Calculated properties

Q: What does the RPA on a second structure type (on r2SCAN's orbitals) give for CdSiP₂ (I4̄2d)?
A: The RPA relative energy of the α-NaFeO₂-type phase is 317 meV/atom and the abs(E_RPA − E_RPA(α-NaFeO₂-type)) is 317 meV/atom.